DFT results

Crystal & Symmetry & Case & Functional & Magnetization M [μB per atom] \\
\hline
L12 Fe3Pd & #221 & - & DFT (PBEsol) & 2.1 \\
sarcopside-type Ni3P2O8 & - & at 3 GPa & LDA+U & 0.5 \\
γ-Co2SiO4 & - & - & DFT-LDA & 0.9 \\
tetragonal Mn6In2CN & #123 & -1.5% biaxial strain in the (001) plane & DFT (PBEsol) & 0.8 \\